Calculated properties

| formula | symmetry | functional | remark | formation enthalpy [eV/atom] |
|---|---|---|---|---|
| MnSnSe4 | C2/m | rVV10 | - | -0.3 |
| HfRu2Si2 | I4/mmm | HSE06 | doubtful: it includes the strain energy of another functional's geometry | -0.9 |
| PtAg3 | C2/m | LDA | doubtful: it includes the strain energy of another functional's geometry | 0.0 |
| LaYSeS | R3m | PBEsol | - | -2.1 |
| LaAlSi2 | P-3m1 | r²SCAN | - | -0.6 |
| TiSnSi2O8 | Pmmm | PBEsol | - | -2.5 |
| Ga4NbVP2O16 | I-4 | WC | doubtful: it includes the strain energy of another functional's geometry | -2.2 |
| Ba3Mg5ZnSb6 | P31m | r²SCAN | - | -0.9 |
| La5AuSn2 | Pbam | PET-MAD-S 1.6 (machine-learned potential) | - | -0.8 |
| Ba2IrO4 | I4/mmm | PBEsol | - | -2.0 |
| TlAsP2Se6 | P21 | HSE06 | - | -0.2 |
| TlAgSnFCl5 | Imm2 | PBEsol | - | -1.1 |
| CuMnNiGeO6 | R3 | r²SCAN | not the ground state | -1.5 |
| Hf2ZrS5Te | P1 | rev-vdW-DF2 | - | -1.6 |
| SrCa2Zn2 | Cmmm | PBEsol | - | -0.2 |
| Mg4SbAsN | Cmcm | HSE06 | doubtful: it includes the strain energy of another functional's geometry | -0.6 |
| AgAlSiTe2Se2 | C2 | HSE06 | - | -0.5 |
| Pd6Ag2B | Fm-3m | r²SCAN+SOC | doubtful: it includes the strain energy of another functional's geometry | -0.2 |
| YAuAgAl | F-43m | optB88-vdW | doubtful: it includes the strain energy of another functional's geometry | -0.6 |
| MgHf2In3 | P4/mmm | PBEsol | - | -0.2 |
| SrPd2Sb | Pnma | r²SCAN | - | -0.8 |
| V5Ru | Cmmm | AM05 | doubtful: it includes the strain energy of another functional's geometry | -0.2 |
| AuAg5 | P-62m | PET-OMat-S (machine-learned potential) | - | 0.0 |
| Sn2PbCd2S5 | C2/m | HSE06 | - | -0.5 |